{"formula": "α-cristobalite SiO2(101) with 4.9 single silanols per nm²", "case": "band of the O-H stretch of hydrogen-bonded OH bonded to Si (the lower in wavenumber of 2 such; one mode per cell) at the reacting site after the step O-SiMe3* + SiH2(NEt2)2 → O-SiH2(NEt2)* + SiMe3(NEt2) (earlier: SiMe3(NMe2) binds at O-H and loses NMe2 as HNMe2), 1.6 nm² cell", "xc": "PBEsol", "remark": "such values missed their lab check in r2SCAN+rVV10; the product may have lower forms", "ω_harm [cm⁻¹]": 2463}